formula  space group  case  method  result
SrLaYAg  P4mm  on the lattice of CaLaYAg  DFT-PBEsol  density of electronic states g(E) within roughly 0.2 eV on either side of the Fermi level 1.063 states/eV per atom; orientationally averaged unscreened plasma frequency 3.151 eV; ħω_p,ab 3.156 eV; bare c-axis plasma frequency ωp,c 3.140 eV; product of resistivity and electron mean free path, averaged over directions 18.90 10⁻¹⁶ Ω m²; resistivity–mean free path product in the basal plane 18.39 10⁻¹⁶ Ω m²
tetragonal HfMg  #129  lattice fixed to that of HfCd  DFT-r2SCAN  density of electronic states g(E) within roughly 0.2 eV on either side of the Fermi level 0.540 states/eV per atom; orientationally averaged unscreened plasma frequency 4.113 eV; ħω_p,ab 4.467 eV; bare c-axis plasma frequency ωp,c 3.293 eV; product of resistivity and electron mean free path, averaged over directions 17.29 10⁻¹⁶ Ω m²; resistivity–mean free path product in the basal plane 14.76 10⁻¹⁶ Ω m²
orthorhombic IrRhIn2  #47  -  DFT-HSE06  density of electronic states g(E) within roughly 0.2 eV on either side of the Fermi level 0.242 states/eV per atom; mean Fermi velocity ⟨vF⟩ 8.058 10⁵ m/s
orthorhombic ZrSi2CGe2  #44  (100) plane strained biaxially by +3%  DFT-r2SCAN  density of electronic states g(E) within roughly 0.2 eV on either side of the Fermi level 0.277 states/eV per atom; mean biaxial stress (tension positive) 6.332 GPa
tetragonal Mg2AuIn  #123  -  optB88-vdW  density of electronic states g(E) within roughly 0.2 eV on either side of the Fermi level 0.325 states/eV per atom; mean Fermi velocity ⟨vF⟩ 12.34 10⁵ m/s
trigonal LaTiPt2Ge2  #164  lattice fixed to that of LaScPt2Ge2  DFT-r2SCAN  density of electronic states g(E) within roughly 0.2 eV on either side of the Fermi level 0.643 states/eV per atom; orientationally averaged unscreened plasma frequency 3.241 eV; ħω_p,ab 3.112 eV; bare c-axis plasma frequency ωp,c 3.486 eV; product of resistivity and electron mean free path, averaged over directions 19.79 10⁻¹⁶ Ω m²; resistivity–mean free path product in the basal plane 21.95 10⁻¹⁶ Ω m²
rhombohedral PtNi3Se6  #146  -  DFT-r2SCAN  density of electronic states g(E) within roughly 0.2 eV on either side of the Fermi level 0.536 states/eV per atom
LiCO3  R-3c  -  DFT-r2SCAN  density of electronic states g(E) within roughly 0.2 eV on either side of the Fermi level 0.584 states/eV per atom
FeNi3Al4  P4/mmm  +2.4% biaxial strain in the (100) plane  DFT (LDA)  density of electronic states g(E) within roughly 0.2 eV on either side of the Fermi level 0.604 states/eV per atom
HfZr3N  Pm-3m  -  AM05  density of electronic states g(E) within roughly 0.2 eV on either side of the Fermi level 0.862 states/eV per atom
monoclinic HfTeSe  #12  at 2 GPa  r2SCAN+rVV10  density of electronic states g(E) within roughly 0.2 eV on either side of the Fermi level 0.075 states/eV per atom
orthorhombic Ti3MoIr2  #65  (001) plane strained biaxially by +1%  HISS  density of electronic states g(E) within roughly 0.2 eV on either side of the Fermi level 0.116 states/eV per atom; E_strain 5.152 meV atom⁻¹; mean biaxial stress (tension positive) 5.545 GPa
rhombohedral Zr2N  #166  -  HISS  density of electronic states g(E) within roughly 0.2 eV on either side of the Fermi level 0.573 states/eV per atom; mean Fermi velocity ⟨vF⟩ 4.826 10⁵ m/s
GdFe2Si2  I4/mmm  on the lattice of LaFe2Si2  TM  density of electronic states g(E) within roughly 0.2 eV on either side of the Fermi level 0.927 states/eV per atom; degree of spin polarisation around EF 16.24 %; maximum local spin moment 6.812 μ_B
cubic ZrCu2Sn  #225  -  r2SCAN+SOC  density of electronic states g(E) within roughly 0.2 eV on either side of the Fermi level 0.394 states/eV per atom; mean Fermi velocity ⟨vF⟩ 5.066 10⁵ m/s
trigonal CaRuNiO6  #149  -  DFT-r2SCAN  density of electronic states g(E) within roughly 0.2 eV on either side of the Fermi level 0.428 states/eV per atom; degree of spin polarisation around EF 100 %; maximum local spin moment 1.161 μ_B